r2SCAN+U fit to orders run on Mn2F5 in Cmmm finished: Curie-Weiss temperature from energy mapping = 633 K [observed: Mn2F5 (phase not stated): Curie-Weiss temperature -45 K (magnetic susceptibility)]
r2SCAN fit to orders run on Mn2CrTeS2 in Ibam, transition: Néel finished: Curie-Weiss temperature from energy mapping = -1163 K